GaAs (gallium arsenide) (F-43m, No. 216), Ga-site Ni in the core of the 90° Ga-core Shockley partial, Burgers vector 1/6⟨112⟩, line along ⟨110⟩, glide plane (111), core structure: glide set, with the double-period reconstruction, one defect per 16.0 Å of line
functional: r²SCAN
remark: not checked against measurements
charge transition level ε(+2/0) at the dislocation core, relative to the bulk VBM: 0.35 eV
charge transition level ε(0/-1) in the bulk, relative to the VBM: 0.29 eV

amorphous silicon oxycarbide with 9% C and no H (modelled as Si42C10O64), reaction Si-C + H2S → Si-SH + H-C of one molecule with one Si-C bond, at one 1.89 Å bond picked as typical, with the attacked Si bonded to 2 O and 2 C, and the leaving C to 4 Si at angles of 82°, 112° and 120° to the bond
functional: transition-state theory on r²SCAN+rVV10
remark: not checked against measurements; the glass is a bond-switching model; no tunnelling or back reaction
log10(A/s⁻¹) at 25 °C (ZPE term included in A): 11.4
base-10 logarithm of the unimolecular rate constant in s⁻¹ for reaction of the pre-reactive complex at 400 °C: -16.9
log10 per-bond rate (s⁻¹, equilibrated with 1 bar of gas, 400 °C): -20.0
log10(A/s⁻¹) at 400 °C (ZPE term included in A): 10.7
base-10 logarithm of the unimolecular rate constant in s⁻¹ for reaction of the pre-reactive complex at 900 °C: -5.3
log10 per-bond rate (s⁻¹, equilibrated with 1 bar of gas, 900 °C): -9.2

O-site N near the a-Al2O3/a-InGaZn4O7 interface, within non-crystalline InGaZn4O7, 6.4 Å from interface no. 1
functional: HISS
remark: one site in one model; a metastable level in HSE06; a nearby site is lower; a lower state of another sort isn't counted; includes a wider rearrangement of the stack; the same calculation in HSE06 missed its lab check
+5/+4 CTL referenced to the VBM of amorphous InGaZn4O7: 1.97 eV

second transition state in the aqueous cleavage of the Sn-O bond of Sn(OH)3-OSn(OH)3 (a cluster model of SnO2) by two HF, 3 further explicit waters, etchant at 1 mol/L, its parts already together, a path on which the metal first binds the new group; at this point: Sn-F forms and H transfer
functional: B3LYP-D4/C-PCM
imag. freq. (abs. value): 73 cm^-1

fluorinated α-Al2O3(0001), with 10.2 F per nm², ligand transfer F* + GaCl3 → Cl* + GaFCl2, which hands Cl to a top Al atom (originally bonded to 2 O and 2 F), 1.37 nm² cell
functional: ωB97M-V//r²SCAN+rVV10
remark: r2SCAN+rVV10 missed its lab check on barriers; a higher saddle may lie on the way; a more strongly bound state lies off this path; the starting site has a lower form
overall activation barrier including product desorption (maximum energy increase from any state to a subsequent one): 1.66 eV

bare α-quartz SiO2(0001), dangling bonds closed as Si–O–Si bridges, etch step (*O)2SiF2 + HF(g) + NH3(g) → (*O)SiF3 + *OH + NH3(g) (HF breaking the Si-O back bond, with NH3 as the proton's relay; once the site has reacted with 2 HF), A_cell = 1.44 nm²
functional: RPBE//r²SCAN+rVV10
remark: r2SCAN+rVV10 missed its lab check on barriers; a barrierless path may exist; a higher saddle may lie on the way; the saddle covers only a later part of the step; the saddle covers only part of the step
backward barrier from the surface-bound products: 0.19 eV

amorphous mixed oxide of indium, gallium and zinc in the atomic proportions 1:3:2, O atom (bonded to 3 Ga at 1.79 to 2.02 Å), non-defective cell, melt-quench realization 6
functional: r²SCAN
remark: such values missed their lab check; a learned potential made the glass
¹⁷O quadrupolar coupling constant C_Q: 6.41 MHz
asymmetry ηQ of the quadrupole coupling tensor: 0.27

amorphous In-Ga oxide (In:Ga = 3:1), In atom (neighbours O at 2.09, 2.10, 2.11, 2.14, 2.19 and 2.63 Å; nearest metal In at 3.22 Å; 3.15 Å from the defect) at interstitial H (charge +1; as a hydroxyl; nearest metals Ga at 2.5 Å, In at 2.5 Å, In at 2.6 Å, In at 2.6 Å and In at 3.1 Å)
functional: r²SCAN ΔSCF
remark: not checked against measurements; a learned potential made the glass; without the cell's charged background, about 0.2 eV higher per unit of positive charge
XPS chemical shift ΔEb of the In 3d level relative to its mean in the defect-free film: 0.04 eV

beta-Ga2O3 (C2/m), vanadium (V, which isn't a vacancy) on Ga's site, charge 0, spin 1, on the Ga site with 6 O at a mean 2.00 Å, about Cs symmetry, nucleus: Ga with 4 O at 1.83 to 1.86 Å, 3.43 Å from the atom with the most spin, mean of 2 alike
functional: HSE
⁶⁹Ga quadrupolar coupling constant CQ: 15.1 MHz
asymmetry of the EFG tensor: 0.75
N↑ − N↓ in the atom's Voronoi cell: 0.001 electrons
s contribution to the site's PAW-sphere spin magnetisation: 0.001 electrons
p-orbital spin population in the atom's PAW sphere: 0.001 electrons

SiH3Cl* → SiH2Cl* + H* on a RuSi(110) slab (CsCl type, Ru/Si-terminated) with a preadsorbed O coverage of 13.4 nm⁻², slab cell with a surface area of 0.97 nm²
functional: rev-vdW-DF2
remark: this method missed its lab check on clean surfaces' barriers; the layer has a lower arrangement that the search missed; the surface itself rearranges; counts from the reactant's rearranged layer; may include a further rebuilding of the surface
apparent activation energy relative to the gas-phase reactant: 1.24 eV

clean TiN(100), reaction B2H6 → H* + B2H5* (dissociative adsorption), in-plane supercell area 1.16 nm²
functional: rev-vdW-DF2//r²SCAN+rVV10
remark: r2SCAN+rVV10 missed its lab check on barriers; a lower path may exist
ΔE‡ (from the adsorbed state): 1.66 eV
ΔE‡ measured from the infinitely separated reactants: 1.21 eV
reverse barrier: 0.39 eV
overall reaction barrier, maximum energy rise from any state to a subsequent state: 1.66 eV

monoclinic zirconia, tantalum–carbon defect pair (Ta_Zr–C_O), charge 0, spin 1/2, on the O site with 4 Zr at a mean 2.21 Å, about C1 symmetry, nucleus: Zr with 6 O at 2.04 to 2.29 Å and 1 C at 2.35 Å, 2.35 Å from the atom with the most spin
functional: PBEsol on HSE06 geometries
remark: hardly checked against measurements for such a metal; this charge is never the stable one; the isotropic part is numerically unsure by about 3 MHz; the isotropic part lacks core polarization
isotropic hyperfine parameter a for zirconium-91: -45.6 MHz

[Al(OH)3-OSi(OH)3]⁻ + OH⁻ reaction (Al–O bond cleavage, aqueous, cluster model of Al silicate), reactants plus 3 explicit H2O, etchant conc. 1 M, hydrolysis route
functional: LC-ωPBE-D3(BJ)/SMD//B3LYP-D4
remark: this method missed its lab check; continuum solvation is poor at so high a charge; includes the metal's uptake of water; the metal may hold too few waters; forms with a further bridge, which can be much lower, were left out
ΔG of the product complex vs. separated reactants (25 °C): 14.5 kJ mol⁻¹

amorphous mixed oxide of indium, gallium and zinc in the atomic proportions 2:1:3, O atom (bonded to 1 In and 2 Ga; 3.41 Å from the defect) at an O vacancy holding one H (charge -1; as H on metal; the missing O was bonded to 2 In and 1 Ga; nearest metals In at 1.9 Å, Ga at 1.9 Å, In at 2.4 Å, Zn at 2.6 Å and Zn at 3.3 Å)
functional: r²SCAN
remark: not checked against measurements; a learned potential made the glass; it may ionize in a larger cell; metals trap two of the electrons, and in HSE06 such forms are almost never as stable as charge +1; without the cell's charged background, about 0.2 eV higher per unit of positive charge; with the core hole its sign may differ
O 1s binding energy shift in the initial-state approximation, relative to the O mean in the pristine film: 0.06 eV
ΔEB(O 1s, initial state) with respect to the same site in the defect-free cell: -0.01 eV

AlAs (F-43m), interstitial Cu at the Al core of the perfect 60° dislocation, Burgers vector 1/2⟨110⟩, line along ⟨110⟩, glide plane (111), core structure: glide set, with a 5/7 ring and a single period, one defect per 16.1 Å of line
functional: HSE06 on r²SCAN geometries
remark: not checked against measurements; includes the potential of a charged line, which depends on the cell
charge transition level ε(+1/0) at the dislocation core, relative to the bulk VBM: 0.87 eV
charge transition level ε(0/-1) at the dislocation core, relative to the bulk VBM: 1.02 eV

dissociation of SiN(C(CH3)(NCH3))(CH3)* into Me-amd* and Si* on the Co(0001) surface, Me-amd: N,N'-dimethylacetamidinate
functional: harmonic transition-state theory on RPBE//rev-vdW-DF2
log10 kf(200 °C) in s⁻¹: 4.4
log10 kf(300 °C) in s⁻¹: 5.8
log10 kf(400 °C) in s⁻¹: 6.8
log10(k_rev/s⁻¹) at 300 °C, per site at unit coverages: 11.0